DFT results

* WZrHf2N4 (space group P3m1), at 5 GPa: GGA-PBEsol a-axis length 2.999 Å, length of lattice vector c 11.47 Å, crystal density 12.79 g/cm^3, ⟨dNN⟩ 2.226 Å, mean bond length between the W site and its 6 nearest neighbours 2.202 Å
* CoMo (space group Pm-3m), on the lattice of WMo: AM05 (remark: doubtful) avg. Fermi velocity vF 2.796 10⁵ m/s